{"compound": "Ti6MoWC2N2", "space_group": "C2", "method": "DFT-PBE", "DOS near E_F (about ±0.4 eV) [states/eV per atom]": 0.528, "energy of mixing ΔE_mix (reference states: Ti3WCN and Ti3MoCN, both in space group Imm2) [meV atom⁻¹]": -0.476}